Compound; Symmetry; Functional; Remark; Energy of mixing ΔE_mix (reference states: Nb4Ru5Co and Ta4Ru5Co, both in space group C2/m) [meV atom⁻¹]
Ta-Nb-Ru-Co compound Ta2Nb2Ru5Co; Cm, #8; GAM; doubtful: it includes the strain energy of another functional's geometry; 1.009
Ta3NbRu5Co; Cm; HSE; doubtful: it includes the strain energy of another functional's geometry; 1.899